Simulation summary

Q: What does GGA-PBE give for orthorhombic europium manganite?
A: The total magnetic moment per atom is 0.61 Bohr magnetons per atom.

Q: What does optB88-vdW give for Lu (P63/mmc)?
A: The total magnetic moment per atom is 0.00 Bohr magnetons per atom.

Q: What does BLYP give for B20 chromium monosilicide?
A: The total magnetic moment per atom is 0.28 Bohr magnetons per atom.

Measurements on SnPtMn (F-43m) find a saturation moment per atom of 1.17 μB (ground state).
Q: What does GGA-PBE give for half-Heusler SnPtMn?
A: The total magnetic moment per atom is 1.22 Bohr magnetons per atom.

Q: What does r2SCAN0 give for corundum-type Nb2Co4O9 (remark: in its own antiferromagnetic order)?
A: The total magnetic moment per atom is 0.00 Bohr magnetons per atom.

Experiment gives Mn2Sb (P4/nmm) a saturation moment per atom of 0.627 μB (tetragonal).
Q: What does HSE06+D3 give for Cu2Sb-type dimanganese antimonide (remark: D3 may have made this false)?
A: The total magnetic moment per atom is 0.26 Bohr magnetons per atom.

Q: What does rev-vdW-DF2 give for rutile osmium dioxide?
A: The total magnetic moment per atom is 0.00 Bohr magnetons per atom.

Q: What does BLYP give for hübnerite (manganese tungstate) (remark: in its own antiferromagnetic order)?
A: The total magnetic moment per atom is 0.00 Bohr magnetons per atom.